Simulation summary

180° domain wall on (010) in polar orthorhombic (Pca21) HfO2, unflipped tetragonal pattern, half-cell-shifted polar layers, under 0% (a) and +1.5% (b) strain orthogonal to the polar axis / r²SCAN+rVV10 (remark: not checked against measurements) / domain-wall energy 370.4 mJ/m² / energy barrier for collective wall migration by one step (O remains in its cation tetrahedron) 67.5 mJ/m² / critical electric field for barrier-free sideways motion of the whole domain boundary at 0 K, with no O leaving its cation tetrahedron 4.1 MV/cm / ΔP across the wall (O staying in its cation tetrahedron) 103.8 μC/cm² / expansion across the domain wall 7 pm